r²SCAN gives DyBi2O4Cl (P4/mmm) (at 300 K) a median group velocity v_g of the heat carriers in the direction of maximum thermal conductivity of 2.0 km/s and a τ_median of heat carriers along the axis of largest κ of 13 ps. r²SCAN gives orthorhombic Ag₂MgGeS₄ (Pmn2₁, No. 31) (T/K = 300) a median group velocity v_g of the heat carriers in the direction of maximum thermal conductivity of 1.8 km/s and a τ_median of heat carriers along the axis of largest κ of 7.2 ps. r²SCAN predicts that Ca2BiVO6 (Cmc21) (at 300 K) has a median group velocity v_g of the heat carriers in the direction of maximum thermal conductivity of 2.1 km/s and a τ_median of heat carriers along the axis of largest κ of 5.5 ps. r²SCAN predicts that TeO2 (C2) (at 300 K) has a median group velocity of heat-carrying phonons along the direction of lowest thermal conductivity of 1.8 km/s and a median τ of heat-carrying phonons along the direction of lowest κ of 2.9 ps. r²SCAN+rVV10 gives rhombohedral HgIn₄P₄S (R3m, No. 160) (T/K = 600) a median group velocity of heat-carrying phonons along the direction of lowest thermal conductivity of 1.7 km/s and a median τ of heat-carrying phonons along the direction of lowest κ of 6.3 ps. r²SCAN predicts that HfSnO4 (I-4m2) (at 600 K) has a median group velocity v_g of the heat carriers in the direction of maximum thermal conductivity of 2.3 km/s and a τ_median of heat carriers along the axis of largest κ of 6.2 ps. r²SCAN predicts that orthorhombic TlCuHfS₃ (Cmcm, No. 63) (T/K = 300) has a median group velocity v_g of the heat carriers in the direction of maximum thermal conductivity of 1.9 km/s and a τ_median of heat carriers along the axis of largest κ of 3.1 ps. r²SCAN+rVV10 predicts that tetragonal Na₂MnGe₂Se₆ (I4/mcm, No. 140) (T/K = 300) has a median group velocity v_g of the heat carriers in the direction of maximum thermal conductivity of 1.8 km/s and a τ_median of heat carriers along the axis of largest κ of 8.8 ps. r²SCAN gives trigonal BaRuSbO₆ (P312, No. 149) (T/K = 600) a median group velocity of heat-carrying phonons along the direction of lowest thermal conductivity of 1.6 km/s and a median τ of heat-carrying phonons along the direction of lowest κ of 6.0 ps. r²SCAN predicts that Ba4MgSi2N6 (Fddd) (at 600 K) has a median group velocity v_g of the heat carriers in the direction of maximum thermal conductivity of 3.9 km/s and a τ_median of heat carriers along the axis of largest κ of 0.47 ps. r²SCAN predicts that tetragonal Pt₂Si (I4/mmm, No. 139) (T/K = 600) has a median group velocity of heat-carrying phonons along the direction of lowest thermal conductivity of 1.5 km/s and a median τ of heat-carrying phonons along the direction of lowest κ of 4.2 ps. r²SCAN predicts that SrBiO2Cl (Cmcm) (at 300 K) has a median group velocity of heat-carrying phonons along the direction of lowest thermal conductivity of 1.5 km/s and a median τ of heat-carrying phonons along the direction of lowest κ of 13 ps.